Simulation summary

compound; space group; functional; result
YPd5Si; P4/mmm; r²SCAN; bulk modulus 154 GPa
BaCaIn2Cl6; R3; r²SCAN+rVV10; "ΔE_hull 85 meV atom⁻¹; crystal binding energy relative to isolated atoms 3.83 eV per atom; mass per unit volume 3.35 g/cm³"